DFT results

reaction Ru(cymene)(chd)* + O* → Ru(cyclo[C(C(CH3)2)CHCHC(CH3)CHCH])(chd)* + OH* on Ru(0001) precovered with 5.0 O per nm², 1.59 nm² cell, chd: 1,3-cyclohexadiene, cymene: p-cymene by rev-vdW-DF2 (remark: this method missed its lab check on clean surfaces' barriers; the clean surface's cell may differ in width) => transition-state destabilisation relative to the clean surface, both energies referenced to the gas (positive = less stable) 1.15 eV
reaction Rh(Me-amd)(CO)2* → Rh(CO)2* + Me-amd* on Rh(111) precovered with 23.5 B per nm², 1.57 nm² cell, Me-amd: N,N'-dimethylacetamidinate by r2SCAN+rVV10//rev-vdW-DF2 (remark: the same calculation in rev-vdW-DF2 missed its lab check on clean surfaces' barriers; the layer has a lower arrangement that the search missed; the surface itself rearranges; the search may have missed a lower arrangement of the layer; DFT didn't follow the whole path; the slab's lower magnetic state isn't used; it binds differently on the clean surface) => transition-state destabilisation relative to the clean surface, both energies referenced to the gas (positive = less stable) 1.50 eV
N₂O* decomposition to N₂* and O* on the (111) face of iridium carrying 3.1 acetylacetonate groups per square nanometer, 1.61 nm² cell, acac: acetylacetonate by optB88-vdW//rev-vdW-DF2 (remark: the same calculation in rev-vdW-DF2 missed its lab check on clean surfaces' barriers; the layer has a lower arrangement that the search missed; the search may have missed a lower arrangement of the layer; the clean surface's cell may differ in width) => transition-state destabilisation relative to the clean surface, both energies referenced to the gas (positive = less stable) -0.23 eV
dissociation CH₃CH₂OH* → CH₃CHOH* + H* on the Mo(110) surface precovered with 1.1 toluene molecules per nm², 1.75 nm² cell by optB88-vdW//rev-vdW-DF2 (remark: the same calculation in rev-vdW-DF2 missed its lab check on clean surfaces' barriers; the clean surface's cell may differ in width) => transition-state destabilisation relative to the clean surface, both energies referenced to the gas (positive = less stable) 0.09 eV